DFT results

| Formula | Space group | Method | ΔHf [eV atom⁻¹] |
|---|---|---|---|
| Cu12InSn2 | No. 87 | PET-OMAD-S (machine-learned potential) | 0.01 |
| TaCu3Al2 | P63/mmc | SOGGA11 | -0.13 |
| Zr6FeMg5 | No. 71 | r²SCAN | 0.11 |
| HfIrNi | Cmcm | SevenNet-0 (machine-learned potential) | -0.68 |